Simulation summary

## Mg3Ag3Al2 (Immm)
r2SCAN results
L*: 92
a* coordinate in CIELAB color space: -1
b* coordinate in CIELAB colour space: 1
C*: 1

## Mg6AgAu5 (No. 65)
r2SCAN results
L*: 95
a* coordinate in CIELAB color space: -1
b* coordinate in CIELAB colour space: 0.00
C*: 1

## TiCoNiGe (F-43m)
r2SCAN results
L*: 72
a* coordinate in CIELAB color space: -3
b* coordinate in CIELAB colour space: -4
C*: 5

## Sr3Ir4Sn4 (No. 217)
r2SCAN results
L*: 71
a* coordinate in CIELAB color space: 2
b* coordinate in CIELAB colour space: 3
C*: 4